First-principles data

Crystal & Symmetry & System & Theory & Result & measured \\
\hline
antiperovskite Ca$_3$GeN & - & treated as non-magnetic & r2SCAN meta-GGA & volumetric mass density 3.12 g cm⁻³; E$_{coh}$ per atom 3.85 eV atom⁻¹; DOS(E$_F$) 0.819 per eV per atom & - \\
SnSb2Te4 & R-3m & no spin & r²SCAN+rVV10 & volumetric mass density 6.37 g cm⁻³; E$_{coh}$ per atom 2.90 eV atom⁻¹ & SnSb2Te4 (trigonal, R-3m): density 6.493 g/cm³ (calculated from lattice parameters) \\
LiSbO2 & C2/c & - & rev-vdW-DF2 & volumetric mass density 4.30 g cm⁻³; energy relative to competing phases 49 meV atom⁻¹ & - \\
Ba$_2$Pt$_{10}$H & Cmm2 & - & r2SCAN meta-GGA & volumetric mass density 15.61 g cm⁻³; energy relative to competing phases 17 meV atom⁻¹; E$_{coh}$ per atom 5.38 eV atom⁻¹; DOS(E$_F$) 0.60 per eV per atom & - \\
Cs$_2$KBi$_2$Br$_9$ & P-3m1 & - & r²SCAN+rVV10 & volumetric mass density 4.58 g cm⁻³; energy relative to competing phases 28 meV atom⁻¹; E$_{coh}$ per atom 2.87 eV atom⁻¹ & - \\
W$_3$MnB$_4$ & Pmm2 & - & r2SCAN meta-GGA & volumetric mass density 13.55 g cm⁻³; energy relative to competing phases 5 meV atom⁻¹; E$_{coh}$ per atom 6.89 eV atom⁻¹; DOS(E$_F$) 0.30 per eV per atom & - \\
CaMn$_4$O$_8$ & P-1 & - & r²SCAN+U & volumetric mass density 3.91 g cm⁻³; energy relative to competing phases 43 meV atom⁻¹ & - \\
Sc$_{20}$O$_{19}$ & I4/m & - & r2SCAN meta-GGA & volumetric mass density 4.53 g cm⁻³; energy relative to competing phases 86 meV atom⁻¹; E$_{coh}$ per atom 6.50 eV atom⁻¹; DOS(E$_F$) 0.41 per eV per atom & - \\
TiTe$_5$ & Cmcm & - & r²SCAN+D4 & volumetric mass density 5.87 g cm⁻³; energy relative to competing phases 4 meV atom⁻¹; DOS(E$_F$) 0.10 per eV per atom & - \\
Sr2ScSbO6 & P21/c & - & r²SCAN+rVV10 & volumetric mass density 5.63 g cm⁻³; energy relative to competing phases -101 meV atom⁻¹; E$_{coh}$ per atom 5.84 eV atom⁻¹ & Sr2ScSbO6 (tetragonal): density 5.49 g/cm³ \\
BaCa(CO$_3$)$_2$ & P321 & - & r2SCAN meta-GGA & volumetric mass density 3.70 g cm⁻³; energy relative to competing phases 1 meV atom⁻¹; E$_{coh}$ per atom 6.06 eV atom⁻¹ & density 3.6 g/cm³ (paralstonite) \\
AgAsO$_3$ & P-1 & - & r²SCAN+rVV10 & volumetric mass density 5.47 g cm⁻³; energy relative to competing phases 74 meV atom⁻¹; E$_{coh}$ per atom 3.89 eV atom⁻¹ & - \\
La$_{12}$Ni$_{23}$Rh$_{36}$Cu & P-6m2 & - & r2SCAN meta-GGA & volumetric mass density 9.78 g cm⁻³; energy relative to competing phases 6 meV atom⁻¹; E$_{coh}$ per atom 5.28 eV atom⁻¹; DOS(E$_F$) 0.91 per eV per atom & - \\
Ti$_2$NbC$_2$ & C2/c & - & r2SCAN meta-GGA & volumetric mass density 5.63 g cm⁻³; energy relative to competing phases 62 meV atom⁻¹; E$_{coh}$ per atom 6.98 eV atom⁻¹; DOS(E$_F$) 0.45 per eV per atom & - \\
PdBe$_{16}$Sn$_{15}$As$_{32}$ & P-4 & - & r2SCAN meta-GGA & volumetric mass density 5.22 g cm⁻³; energy relative to competing phases 33 meV atom⁻¹; E$_{coh}$ per atom 3.44 eV atom⁻¹; DOS(E$_F$) 0.08 per eV per atom & - \\
Nb$_4$O$_5$ & P4$_2$/nmc & - & r²SCAN+rVV10 & volumetric mass density 7.07 g cm⁻³; energy relative to competing phases -4 meV atom⁻¹; E$_{coh}$ per atom 7.05 eV atom⁻¹ & - \\
BaBrCl & P4/nmm & - & r²SCAN+rVV10 & volumetric mass density 4.43 g cm⁻³; energy relative to competing phases 40 meV atom⁻¹; E$_{coh}$ per atom 4.46 eV atom⁻¹ & BaBrCl (Pnma): density 4.5 g/cm³ (Eu-doped) \\
Ti$_2$PbC MAX phase & - & - & r²SCAN+rVV10 & volumetric mass density 8.48 g cm⁻³; energy relative to competing phases -38 meV atom⁻¹; E$_{coh}$ per atom 5.87 eV atom⁻¹; DOS(E$_F$) 0.50 per eV per atom & density 8.55 g/cm³ (theoretical density from lattice parameters) \\
ScCo & Pm-3m & - & r2SCAN meta-GGA & volumetric mass density 5.59 g cm⁻³; energy relative to competing phases -79 meV atom⁻¹; E$_{coh}$ per atom 4.66 eV atom⁻¹; DOS(E$_F$) 0.29 per eV per atom & - \\
rock-salt TiB & Fm-3m & - & r2SCAN meta-GGA & volumetric mass density 4.19 g cm⁻³; E$_{coh}$ per atom 5.79 eV atom⁻¹; DOS(E$_F$) 0.566 per eV per atom & TiB (Pnma): density 4.57 g/cm³, cohesive energy 279 kcal/mol (298 K) \\
CuNbO$_3$F & P-1 & - & r²SCAN+U & volumetric mass density 5.35 g cm⁻³; energy relative to competing phases 40 meV atom⁻¹ & - \\
2H-NbS2 & P63/mmc & - & r²SCAN+rVV10 & volumetric mass density 4.45 g cm⁻³; energy relative to competing phases -2 meV atom⁻¹ & density 4.41 g/cm³ (hexagonal) \\
YZrSb & I4/mmm & - & r²SCAN+rVV10 & volumetric mass density 6.65 g cm⁻³; energy relative to competing phases 14 meV atom⁻¹; E$_{coh}$ per atom 5.33 eV atom⁻¹; DOS(E$_F$) 0.93 per eV per atom & - \\
Co$_5$Al$_4$Ge & P4/mmm & - & r2SCAN meta-GGA & volumetric mass density 6.86 g cm⁻³; energy relative to competing phases 37 meV atom⁻¹; E$_{coh}$ per atom 4.60 eV atom⁻¹; DOS(E$_F$) 0.26 per eV per atom & - \\
Ca2BiCrO6 & Cmc21 & - & r²SCAN+rVV10 & volumetric mass density 5.08 g cm⁻³; energy relative to competing phases -19 meV atom⁻¹; E$_{coh}$ per atom 5.26 eV atom⁻¹ & - \\
Ga$_2$S$_3$ & R-3m & - & r²SCAN+rVV10 & volumetric mass density 4.15 g cm⁻³; energy relative to competing phases 144 meV atom⁻¹; E$_{coh}$ per atom 3.73 eV atom⁻¹ & Ga2S3 (Cc): cohesive energy 3.92 eV per atom (heats of formation); Ga2S3 (monoclinic, wurtzite superstructure, Cc): density 3.77 g/cm³ \\
IrCuBe$_2$ & Fm-3m & - & r2SCAN meta-GGA & volumetric mass density 11.14 g cm⁻³; energy relative to competing phases 46 meV atom⁻¹; E$_{coh}$ per atom 5.07 eV atom⁻¹; DOS(E$_F$) 0.28 per eV per atom & - \\
Zr$_3$Tc$_2$Tl & P-3m1 & - & r2SCAN meta-GGA & volumetric mass density 9.70 g cm⁻³; energy relative to competing phases 77 meV atom⁻¹; E$_{coh}$ per atom 5.57 eV atom⁻¹; DOS(E$_F$) 0.45 per eV per atom & - \\
Zr$_4$AlC$_3$ & P6$_3$/mmc & - & GGA-PBEsol & volumetric mass density 5.95 g cm⁻³; energy relative to competing phases 7 meV atom⁻¹; DOS(E$_F$) 0.21 per eV per atom & - \\
MgZn$_4$O$_5$ & Cmc2$_1$ & - & r2SCAN meta-GGA & volumetric mass density 5.14 g cm⁻³; energy relative to competing phases 20 meV atom⁻¹; E$_{coh}$ per atom 4.06 eV atom⁻¹ & - \\
Lu2Fe2Ge2C & C2/m & - & r2SCAN meta-GGA & volumetric mass density 9.33 g cm⁻³; energy relative to competing phases -46 meV atom⁻¹; E$_{coh}$ per atom 5.31 eV atom⁻¹; DOS(E$_F$) 0.33 per eV per atom & - \\
RbC$_4$O$_4$N$_3$H$_2$ & P-1 & - & r2SCAN meta-GGA & volumetric mass density 2.37 g cm⁻³; energy relative to competing phases 219 meV atom⁻¹; E$_{coh}$ per atom 5.07 eV atom⁻¹ & - \\